DFT results

formula & symmetry & theory & result \\
\hline
Ni9IrZn2 & P4/mmm, no. 123 & r2SCAN & μ_Ir 0.77 Bohr magnetons; μ_Zn -0.04 Bohr magnetons \\
triclinic NbS3 & - & r2SCAN+rVV10 shifted to the HSE06 gap & calculated onset energy in excess of the band gap E_g 0.31 eV; optical absorption edge at 10 μm⁻¹ (direct transitions only) 2.46 eV; direct optical absorption coefficient α at λ = 589 nm 2.8 per μm; ideal solar cell efficiency η (thickness L = 0.5 μm, direct absorption) 23.1 % \\
MoO3 & Cmcm & r2SCAN+SOC & magnitude of the valence-band spin splitting 0.00 meV; linear spin-splitting coefficient for holes 0.00 eV Å; conduction-band spin splitting Δ_c 0.00 meV; SOC-induced spin-splitting parameter α (conduction band) 0.00 eV Å \\
LaRhIr2Ga4 & R-3m, no. 166 & r2SCAN & average net Bader charge per La atom 1.51 e; average net Bader charge per Rh atom -0.51 e; average net Bader charge per Ir atom -1.28 e; average net Bader charge per Ga atom 0.39 e \\
TlZnInBr4 & P21/m, no. 11 & r2SCAN+rVV10 & mean energy of the filled indium 5s states measured from the valence band edge -2.05 eV; occupation n_5p per In atom 0.8; occupation n_4p per Br atom 5.5; mean energy of the filled bromine 4p states measured from the valence band edge -2.08 eV \\
ZnInGaTe2S2 & P1, no. 1 & r2SCAN+rVV10 & elastic stiffness constant C44 34.6 GPa; elastic stiffness constant C55 32.3 GPa; elastic stiffness constant C66 26.3 GPa; elastic stiffness constant C14 -0.2 GPa; elastic stiffness constant C15 0.4 GPa; elastic stiffness constant C16 0.9 GPa \\
Y3Pd12Bi & P4/mmm, no. 123 & r2SCAN & absorption cross section per particle volume (C_abs/V) for a small sphere immersed in water, 400 to 700 nm 11 μm²/μm³; absorption cross section per particle volume (C_abs/V) for a small sphere immersed in water, 700 to 1350 nm 5.3 μm²/μm³ \\
Hf3NiIr2ZnAl2 & Amm2 & r2SCAN & unscreened Drude plasma frequency ħω_p 3.38 eV; minimum Drude plasma frequency over polarization directions 2.04 eV; energy of the lowest plasmon mode 17.91 eV; opaque-surface solar absorptance α_sol 44 %; luminous transmittance T_lum for a 10 nm thin film 23 %; hyperbolic bandwidth 0.00 eV \\
NpZrS4 & C2/m & r2SCAN+rVV10 & zirconium electric field gradient (V_zz) -3.16 ×10²¹ V/m²; η_Q(Zr) 0.91; magnitude of C_Q(Zr) 13.5 MHz; highest Zr NQR frequency 3.61 MHz \\
La2AgAl3 & P63/mmc & r2SCAN & optical dielectric constant (real part, 633 nm) -3.0; ε_2 at 633 nm 28 \\
K2PrI5 & Pnma, no. 62 & r2SCAN+rVV10 & nearest-neighbour bond length d(Pr–I) 3.19 Å; nearest-neighbour bond length d(K–I) 3.55 Å \\
C9H15NO7 & Cc, no. 9 & r2SCAN+rVV10 & electron effective mass m* 3.30 m_e \\